{"formula": "thallium bismuth selenide (TlBiSe2)", "sg": "R-3m, rhombohedral", "xc": "DFT-PBE", "formation energy [eV/atom]": -0.45}
{"formula": "Ca2O8Ti3", "sg": "C2/m, monoclinic", "xc": "DFT-r2SCAN", "formation energy [eV/atom]": -3.42}